DFT results

Crystal  Theory  Remark  Shortest bond from adsorbate Al to surface Ti [Å]  Shortest bond from adsorbate Al to surface Al [Å]  Shortest bond from adsorbate F to surface Al [Å]  Shortest bond from adsorbate I to surface Al [Å]  Al-F bond length within the adsorbate [Å]  Longest Al-I bond length within the adsorbate [Å]
AlFI2 on Al-terminated γ-TiAl(110)  rev-vdW-DF2  some starts fell apart, so it may be short-lived  2.68  2.73  1.88  2.91  1.86  2.70